We ran DFT (r2SCAN) on a ruthenium atom occupying a bismuth lattice site (site 2 of 2) in Bi<sub>2</sub>SrO<sub>4</sub> (C2/m) (substituted fraction x = 1/8) and found that its total spin moment per cell is 1 Bohr magnetons and its largest single-site spin moment (m<sub>max</sub>) is 0.585 Bohr magnetons.

When neutral hydrogen at an interstitial site in Ta<sub>3</sub>TiO<sub>6</sub> (R-3) (40-atom host supercell) is calculated with TASK, the total spin moment per cell is 1 Bohr magnetons and the largest single-site spin moment (m<sub>max</sub>) is 0.257 Bohr magnetons.

When a neutral V interstitial in MgMnVP2O8F2 (P-1) (30-atom cell) is calculated with WC, the total spin moment per cell is 17 Bohr magnetons and the largest single-site spin moment (m<sub>max</sub>) is 4.529 Bohr magnetons.

When an antimony atom occupying a titanium lattice site in TiAgScS<sub>4</sub> (Imma) (substituted fraction x = 1/4) is calculated with AM05 (remark: doubtful), the total spin moment per cell is 0.001 Bohr magnetons and the largest single-site spin moment (m<sub>max</sub>) is 0.000 Bohr magnetons.

We ran r2SCAN+D3(BJ)-ATM on AlGa<sub>6</sub>CN<sub>6</sub> (C222<sub>1</sub>) (two widely spaced dopants) (remark: doubtful: the moment doesn't fit the electron count, so bands are partly filled on this k-mesh) and found that its total spin moment per cell is 1.4 Bohr magnetons and its largest single-site spin moment (m<sub>max</sub>) is 0.264 Bohr magnetons.

When a neutral Cu interstitial in Lu2Te3 (R-3) (30-atom cell) is calculated with DFT (PBEsol) (remark: doubtful), the total spin moment per cell is 0.110 Bohr magnetons and the largest single-site spin moment (m<sub>max</sub>) is 0.014 Bohr magnetons.

We ran AM05 on Se substituting for F (2-fold site) in BaYF5 (C2/c) (1 in 20) and found that its total spin moment per cell is 1 Bohr magnetons and its largest single-site spin moment (m<sub>max</sub>) is 0.512 Bohr magnetons.

We ran mBEEF on a germanium atom occupying an aluminum lattice site (site 1 of 2) in Al<sub>2</sub>Ga<sub>3</sub>BAs<sub>6</sub> (P3m1) (substituted fraction x = 1/6) (remark: doubtful) and found that its total spin moment per cell is 0.375 Bohr magnetons and its largest single-site spin moment (m<sub>max</sub>) is 0.061 Bohr magnetons.

When a gold atom occupying a nickel lattice site (6-fold site) in Mo<sub>3</sub>Ni<sub>2</sub>O<sub>8</sub> (P6<sub>3</sub>mc) (substituted fraction x = 1/4) is calculated with DFT (PBEsol) (remark: doubtful: the moment doesn't fit the electron count, so bands are partly filled on this k-mesh), the total spin moment per cell is 5.829 Bohr magnetons and the largest single-site spin moment (m<sub>max</sub>) is 1.477 Bohr magnetons.

We ran DFT (r2SCAN) on a neutral Te-on-Zn antisite (next to 2 S and 2 Se) in Zn4SSe2Te (Amm2) (32-atom cell) and found that its total spin moment per cell is 2 Bohr magnetons and its largest single-site spin moment (m<sub>max</sub>) is 0.678 Bohr magnetons.

When a neutral H interstitial in Ca6ZrSe8 (Fm-3m) (30-atom cell) is calculated with HSE03 (remark: doubtful), the total spin moment per cell is 0.500 Bohr magnetons and the largest single-site spin moment (m<sub>max</sub>) is 0.107 Bohr magnetons.

When a neutral oxygen vacancy defect (6-fold site) in La<sub>2</sub>MgBaO<sub>5</sub> (Immm) (45-atom host supercell) is calculated with DFT (PBEsol) (remark: doubtful), the total spin moment per cell is 0.250 Bohr magnetons and the largest single-site spin moment (m<sub>max</sub>) is 0.010 Bohr magnetons.

When a selenium atom occupying a chlorine lattice site (site 3 of 6) in FeCl<sub>3</sub> (P1) (substituted fraction x = 1/24) is calculated with DFT (LDA), the total spin moment per cell is 1 Bohr magnetons and the largest single-site spin moment (m<sub>max</sub>) is 3.736 Bohr magnetons.

When a neutral oxygen vacancy defect in CrKO<sub>2</sub> (P6<sub>3</sub>/mmc) (32-atom host supercell) is calculated with DFT (PBEsol) (remark: not the ground state), the total spin moment per cell is 24 Bohr magnetons and the largest single-site spin moment (m<sub>max</sub>) is 2.570 Bohr magnetons.

We ran r2SCAN+rVV10 on a neutral Ga-on-As antisite (site 5 of 7) in Ga7AlAs7Sb (R3m) (48-atom cell) (remark: doubtful: the moment doesn't fit the electron count, so bands are partly filled on this k-mesh) and found that its total spin moment per cell is 0.750 Bohr magnetons and its largest single-site spin moment (m<sub>max</sub>) is 0.090 Bohr magnetons.

When a neutral native bromine interstitial in TaCl<sub>3</sub>Br (Immm) (30-atom host supercell) is calculated with vdW-DF-C09, the total spin moment per cell is 1 Bohr magnetons and the largest single-site spin moment (m<sub>max</sub>) is 0.384 Bohr magnetons.